DFT results

Crystal; Case; Theory; Remark; Result
the reaction Al(CH3)2Cl2* → Al(CH3)Cl2* + CH3* on Al-terminated γ-TiAl(110); -; rev-vdW-DF2; "this method missed its lab check; no saddle was found on the path"; forward barrier on the proposed reaction coordinate, measured from the adsorbed reactant 0.48 eV
formation of Mo(NH3)(CO)* and CO* from Mo(NH3)(CO)2* on the Mo/N-terminated (001) facet of β-phase Mo2N; -; rev-vdW-DF2; "this method missed its lab check; the surface itself rearranges; no saddle, as the path falls straight to the products"; forward barrier on the proposed reaction coordinate, measured from the adsorbed reactant 0.99 eV
elementary step AlHCl2* → AlHCl* + Cl* at the Al/Ni-terminated (110) surface of NiAl; -; optB88-vdW//rev-vdW-DF2; "the same calculation in rev-vdW-DF2 missed its lab check; no saddle was found on the path"; "forward barrier on the proposed reaction coordinate, measured from the adsorbed reactant 0.51 eV; peak energy of the proposed reaction pathway with respect to the gaseous reactant -1.34 eV"
reaction Ni(dmap)* → Ni* + dmap* on Ni(111); dmap: 1-dimethylamino-2-propoxide; r2SCAN+rVV10//rev-vdW-DF2; "the same calculation in rev-vdW-DF2 missed its lab check; close to its periodic image, so may depend on the cell's size; no saddle, as the path falls straight to the products"; forward barrier on the proposed reaction coordinate, measured from the adsorbed reactant 0.61 eV
the reaction Al(CH3)3I* → Al(CH3)2I* + CH3* on Al/Sc-terminated Al3Sc(111); -; RPBE//rev-vdW-DF2; "an adsorbate has partly split; no saddle, as the path falls straight to the products"; forward barrier on the proposed reaction coordinate, measured from the adsorbed reactant 0.51 eV
loss of one H atom from adsorbed SiHOH to the Ru(0001) surface, leaving SiOH* and H*; -; rev-vdW-DF2; "this method missed its lab check; a bond is so stretched that an adsorbate may be little more than its pieces; no saddle was found on the path"; forward barrier on the proposed reaction coordinate, measured from the adsorbed reactant 0.00 eV
loss of one I atom from adsorbed SiI2 to the Cu(111) surface, leaving SiI* and I*; -; r2SCAN+rVV10//rev-vdW-DF2; "the same calculation in rev-vdW-DF2 missed its lab check; no saddle was found on the path"; "forward barrier on the proposed reaction coordinate, measured from the adsorbed reactant 0.00 eV; peak energy of the proposed reaction pathway with respect to the gaseous reactant -2.82 eV"
formation of Al(CH3CH(CH2)CH3)* and CH3* from Al(CH3CH(CH2)CH3)(CH3)* on the Al3Ta(110) surface terminated by aluminum; -; rev-vdW-DF2; "this method missed its lab check; no saddle, as the path falls straight to the products; the top lies below the separated reactants or products"; forward barrier on the proposed reaction coordinate, measured from the adsorbed reactant 0.15 eV
the reaction Ti(CH3)Cl2* → Ti(CH3)Cl* + Cl* on Al-terminated Al3Ti(110); -; optB88-vdW//rev-vdW-DF2; "the same calculation in rev-vdW-DF2 missed its lab check; no saddle was found on the path"; forward barrier on the proposed reaction coordinate, measured from the adsorbed reactant 0.39 eV
loss of one Cl atom from adsorbed MoOCl2 to the Mo(321) surface, leaving MoOCl* and Cl*; -; optB88-vdW//rev-vdW-DF2; "the same calculation in rev-vdW-DF2 missed its lab check; no saddle, as the path falls straight to the products; the top lies below the separated reactants or products"; forward barrier on the proposed reaction coordinate, measured from the adsorbed reactant -0.07 eV
reaction Rh(C2H4)(Cp)* → Rh(C2H4)* + (Cp)* on Rh(211); -; RPBE//rev-vdW-DF2; no saddle, as the path falls straight to the products; forward barrier on the proposed reaction coordinate, measured from the adsorbed reactant 0.08 eV
decomposition SiH2CH3* → SiHCH3* + H* over Si-terminated IrSi(011), indexed with b < a < c; -; rev-vdW-DF2; "this method missed its lab check; no saddle was found on the path"; forward barrier on the proposed reaction coordinate, measured from the adsorbed reactant 0.28 eV
loss of one F atom from adsorbed IrF2 to the Ir(211) surface, leaving IrF* and F*; -; optB88-vdW//rev-vdW-DF2; "the same calculation in rev-vdW-DF2 missed its lab check; no saddle was found on the path"; forward barrier on the proposed reaction coordinate, measured from the adsorbed reactant 0.05 eV
reaction Ti(N(CH3)2)(Cp)* → Ti(N(CH3)2)* + (Cp)* on Si-terminated C54-TiSi2(111); -; rev-vdW-DF2; "this method missed its lab check; no saddle, and the path may rise further"; forward barrier on the proposed reaction coordinate, measured from the adsorbed reactant 1.77 eV
SiI3(ads) → SiI2(ads) + I(ads) on Si-terminated NiSi2(111); -; optB88-vdW//rev-vdW-DF2; "the same calculation in rev-vdW-DF2 missed its lab check; an earlier saddle may be higher; no saddle was found on the path; a reactant or product has no intact minimum"; forward barrier on the proposed reaction coordinate, measured from the adsorbed reactant 0.07 eV
dissociation of adsorbed SiHF2 into SiF2* and H* on Si-terminated t-MoSi2(112) (tetragonal); -; RPBE//rev-vdW-DF2; no saddle, as the path falls straight to the products; forward barrier on the proposed reaction coordinate, measured from the adsorbed reactant 0.60 eV